First-principles data

r2SCAN gives Ho$_{2}$SiO$_{4}$S (Pbcm) a mean on-site interatomic force constant (IFC) for Ho of 198 N/m, a mean on-site interatomic force constant (IFC) for Si of 750 N/m, a mean on-site interatomic force constant (IFC) for O of 290 N/m and a mean on-site interatomic force constant (IFC) for S of 115 N/m.

r²SCAN+rVV10 predicts that Cs2PaCl6 (Fm-3m) has a mean on-site interatomic force constant (IFC) for Cs of 21 N/m, a mean on-site interatomic force constant (IFC) for Pa of 267 N/m and a mean on-site interatomic force constant (IFC) for Cl of 61 N/m.

r²SCAN+rVV10 gives Cd$_{3}$Te$_{2}$Se (Cc) a mean on-site interatomic force constant (IFC) for Cd of 80 N/m, a mean on-site interatomic force constant (IFC) for Te of 108 N/m and a mean on-site interatomic force constant (IFC) for Se of 112 N/m.

r²SCAN+rVV10 gives NbS$_{2}$Br$_{2}$ (P$\bar{1}$) a mean on-site interatomic force constant (IFC) for Nb of 344 N/m, a mean on-site interatomic force constant (IFC) for S of 209 N/m and a mean on-site interatomic force constant (IFC) for Br of 84 N/m.

r2SCAN predicts that CsK$_{2}$Yb(PO$_{4}$)$_{2}$ (P$\bar{3}$m1) has a mean on-site interatomic force constant (IFC) for Cs of 40 N/m, a mean on-site interatomic force constant (IFC) for K of 41 N/m, a mean on-site interatomic force constant (IFC) for Yb of 264 N/m, a mean on-site interatomic force constant (IFC) for P of 998 N/m and a mean on-site interatomic force constant (IFC) for O of 315 N/m.

r²SCAN+rVV10 predicts that Si(SO4)2 (C2/m) has a mean on-site interatomic force constant (IFC) for Si of 492 N/m, a mean on-site interatomic force constant (IFC) for S of 1252 N/m and a mean on-site interatomic force constant (IFC) for O of 404 N/m.

r2SCAN gives YOS (Cmce) a mean on-site interatomic force constant (IFC) for Y of 202 N/m, a mean on-site interatomic force constant (IFC) for O of 170 N/m and a mean on-site interatomic force constant (IFC) for S of 141 N/m.

r2SCAN gives Ba$_{3}$Ir$_{2}$O$_{9}$ (R$\bar{3}$c) a mean on-site interatomic force constant (IFC) for Ba of 78 N/m, a mean on-site interatomic force constant (IFC) for Ir of 756 N/m and a mean on-site interatomic force constant (IFC) for O of 191 N/m.

r2SCAN gives hexagonal Mn$_{3}$Ge (P6$_{3}$/mmc) a mean on-site interatomic force constant (IFC) for Mn of 111 N/m and a mean on-site interatomic force constant (IFC) for Ge of 125 N/m.

r2SCAN predicts that Na$_{3}$VO$_{4}$·3H$_{2}$O (R3) has a mean on-site interatomic force constant (IFC) for Na of 57 N/m, a mean on-site interatomic force constant (IFC) for V of 803 N/m, a mean on-site interatomic force constant (IFC) for O of 349 N/m and a mean on-site interatomic force constant (IFC) for H of 242 N/m.

r²SCAN+U gives SrMnSeO$_{6}$ (P312) a mean on-site interatomic force constant (IFC) for Sr of 106 N/m, a mean on-site interatomic force constant (IFC) for Mn of 515 N/m, a mean on-site interatomic force constant (IFC) for Se of 641 N/m and a mean on-site interatomic force constant (IFC) for O of 252 N/m.

r2SCAN predicts that Mg$_{2}$GaO$_{2}$(BO$_{3}$) (Pbam) has a mean on-site interatomic force constant (IFC) for Mg of 193 N/m, a mean on-site interatomic force constant (IFC) for Ga of 279 N/m, a mean on-site interatomic force constant (IFC) for B of 624 N/m and a mean on-site interatomic force constant (IFC) for O of 298 N/m.